Task: estimate the RPBE//rev-vdW-DF2 result for SiH decomposition (SiH* → H* + Si*) over F-modified Ru(0001) with 11.8 F adatoms per nm² (simulation cell of 1.02 nm² in the surface plane) (remark: not checked against measurements; an adsorbed state may be short-lived).
Answer: reaction energy (each species adsorbed separately) 0.46 eV

Task: estimate the ωB97M-V//r2SCAN+rVV10 result for the reaction O-[C4H12NSi]* + Ru(EtCp)(NC4H4) → O-Ru(NC4H4)* + [C4H12NSi]EtCp (Ru(EtCp)(NC4H4) = (ethylcyclopentadienyl)(pyrrolyl)ruthenium) at a full inhibitor layer of bis(dimethylamino)dimethylsilane (bound by SiMe2(NMe2)2 + H* → SiC4H12N* + C2H7N; 2.1 per nm²) on a-SiO₂ with a surface OH coverage of 4.1 per nm² (lateral cell area: 1.45 nm²) (remark: not checked against measurements; one patch of a glass that a learned potential made; the slab has a lower form).
Answer: reaction energy (from the separated reactants to the adsorbed products) 2.97 eV and reaction energy (from the separated reactants to the separated products) 3.78 eV

Task: estimate the HSE06-D3(BJ)//r2SCAN+rVV10 result for the reaction GeCl2(g) → GeCl2* (addition to dangling bonds; the Ge atom bridges the two sites) at two bonded surface atoms (bare Si and bare Si) on otherwise H-saturated Si(110) (1.25 nm² slab cell) (remark: not checked against measurements).
Answer: reaction energy (from the separated reactants to the product) -1.57 eV

Q: What does r2SCAN+rVV10//rev-vdW-DF2 give for the decomposition of adsorbed SiHI to adsorbed SiI and adsorbed H on silicon-terminated TiSi(210) (indexed with b < c < a) (remark: not checked against measurements)?
A: The reaction energy (each species adsorbed separately) is 0.30 eV.

Q: What does r2SCAN+rVV10 give for the reaction SiH2CH3* → SiH2* + CH3* (decomposition of an adsorbed fragment; the group's CH3 moves to a surface Si atom that is three or more bonds from its site, and its Si atom bonds to a surface Ge atom that is two bonds from its site) at the two atoms of one dimer (Si-SiH2CH3 and Si-H) on otherwise clean Si0.5Ge0.5(001)-2×1, strained to the lattice of Si (−2.0%) (2.36 nm² cell) (remark: not checked against measurements; a state with two lone dangling bonds may have a lower, spin-polarized form; one random arrangement of the alloy)?
A: The reaction energy is -0.30 eV.

Task: estimate the rev-vdW-DF2 result for the SiF* + H* -> HF* + Si* step on the Mo(111) slab (remark: not checked against measurements).
Answer: reaction energy (each species adsorbed separately) 1.03 eV

Q: What does ωB97M-V//r2SCAN+rVV10 give for the reaction [C2H3O2]* + HfCp(OMe)3 → OMe* + [C2H3O2]Hf(C5H5)(OMe)2 (HfCp(OMe)3 = (cyclopentadienyl)trimethoxohafnium) at a full inhibitor layer of acetic acid (bound by AcOH + NH2* → C2H3O2* + NH3; 4.3 per nm²) on a-Si₃N₄ with 4.3 NH₂/nm² and 4.3 NH/nm² (lateral cell area: 1.16 nm²) (remark: not checked against measurements; its edge-sharing tetrahedra may be unusually reactive; one patch of a glass that a learned potential made; the slab has a lower form)?
A: The reaction energy (from the separated reactants to the separated products) is -0.36 eV.

Q: What does r2SCAN+rVV10//rev-vdW-DF2 give for the reaction Mo((CH3)3CN)2* → Mo((CH3)3CN)* + (CH3)3CN* on Si-terminated hexagonal MoSi2(10-11) (remark: this method puts whole depositions too far uphill)?
A: The reaction energy (each species adsorbed separately) is -0.44 eV.

Q: What does optB88-vdW//rev-vdW-DF2 give for *OCHNCHO + *O → *OCHNCO + *OH on Cu(111) (remark: not checked against measurements)?
A: The reaction energy (each species adsorbed separately) is 0.43 eV.

Q: What does optB88-vdW//rev-vdW-DF2 give for the reaction ring-C6* → chain-C6* on Rh(111) (chain-C6: a chain of bare carbon atoms, ring-C6: a ring of bare carbon atoms) (remark: not checked against measurements)?
A: The reaction energy (each species adsorbed separately) is -0.38 eV.

Q: What does r2SCAN+rVV10//rev-vdW-DF2 give for the elementary step CoH(PF₂)(PF₃)₂* → CoH(PF₃)₂* + PF₂* on CoAl(110) with mixed Al/Co termination (remark: this method puts whole depositions too far uphill; the program warned about an electronic state; the slab's lower magnetic state isn't used)?
A: The reaction energy (each species adsorbed separately) is 0.12 eV.

Q: What does rev-vdW-DF2//r2SCAN+rVV10 give for the reaction Mg (adatom) + Al (top layer) → Mg (top layer) + Al (adatom) (an adatom's exchange into the top layer) on clean AlN(10-10) (1.23 nm² cell) (remark: not checked against measurements)?
A: The reaction energy is 0.25 eV.

Q: What does HSE06-D3(BJ)//r2SCAN+rVV10 give for the reaction SiH2Cl* + H* → SiH2* + HCl(g) (elimination from an adsorbed fragment; the group's Cl leaves with the other site's H, and its Si atom bonds to that site) at two neighbouring top atoms (C-SiH2Cl and C-H) on H-terminated 4H-SiC(0001̄) (except at the reaction site) (periodic cell with a 0.98 nm² cross section) (remark: not checked against measurements)?
A: The reaction energy (to the separated products) is 2.91 eV, the reaction energy (to the adsorbed products, before desorption) is 2.56 eV and the desorption energy of the gaseous product is 0.35 eV.

Task: estimate the r2SCAN+rVV10//rev-vdW-DF2 result for the reaction (Cp)* → cyclo[CCHCHCHCH]* + H* on Si-terminated MnP-type RhSi(011) (axes b < a < c) (remark: not checked against measurements).
Answer: reaction energy (each species adsorbed separately) 0.20 eV

Q: What does r2SCAN+rVV10//rev-vdW-DF2 give for the reaction cyclo[CH(SiCl)CHCHCHCH]* → cyclo[CH(Si)CHCHCHCH]* + Cl* on Si-terminated NiSi2(111) (remark: not checked against measurements)?
A: The reaction energy (each species adsorbed separately) is -0.07 eV.

Task: estimate the r2SCAN+rVV10 result for the reaction [C2H5S]* + HfCl4 → Cl* + [C2H5S]HfCl3 at a full inhibitor layer of ethanethiol (bound by EtSH + OH* → C2H5S* + H2O; 3.3 per nm²) on a-HfO₂ with a surface OH coverage of 6.7 per nm² (lateral cell area: 1.19 nm²) (remark: not checked against measurements; in the adsorbed product the ligand only bridges to the surface; one patch of a glass that a learned potential made).
Answer: reaction energy (from the separated reactants to the adsorbed products) -1.25 eV